Simulation summary

- sphalerite ZnTe: rev-vdW-DF2 transverse optical phonon frequency at the Γ point 173 cm^-1; vs experiment: zone-centre TO phonon 22.3 meV (300 K)
- scheelite-type BaMoO4 in I41/a: r2SCAN+D4 (remark: the highest polar mode's) transverse optical phonon frequency at the Γ point 816 cm^-1
- Cr2O3 in R-3c: LDA (remark: the highest polar mode's) transverse optical phonon frequency at the Γ point 669 cm^-1
- rock-salt CrN in #225: AM05 (remark: the mean of the levels into which its lower symmetry splits it) transverse optical phonon frequency at the Γ point 200 cm^-1
- rock-salt YbS in Fm-3m: rev-vdW-DF2 transverse optical phonon frequency at the Γ point 230 cm^-1; vs experiment: zone-centre TO phonon 199 cm⁻¹ (IR)
- B1 RbCl: B3LYP transverse optical phonon frequency at the Γ point 102 cm^-1; vs experiment: zone-centre TO phonon 118 cm⁻¹ (single crystal, far-infrared absorption)
- rock-salt EuTe in #225: r2SCAN+rVV10 transverse optical phonon frequency at the Γ point 116 cm^-1; vs experiment: zone-centre TO phonon 111.7 cm⁻¹ (2 K, IR measurements)
- ZnMn2O4 in I41/amd: PBEsol (remark: the highest polar mode's) transverse optical phonon frequency at the Γ point 599 cm^-1
- HgTe in F-43m: HSE06+D3 transverse optical phonon frequency at the Γ point 117 cm^-1; vs experiment: zone-centre TO phonon 14.6 meV (zincblende, 4 K)
- m-GaTe: r²SCAN (remark: the highest polar mode's) transverse optical phonon frequency at the Γ point 274 cm^-1
- chalcopyrite CuGaS2 in I-42d: PBE (remark: the highest polar mode's) transverse optical phonon frequency at the Γ point 339 cm^-1
- NaCl-type RbI: revTPSS transverse optical phonon frequency at the Γ point 66.0 cm^-1; vs experiment: zone-centre TO phonon 74.75 cm⁻¹ (300 K)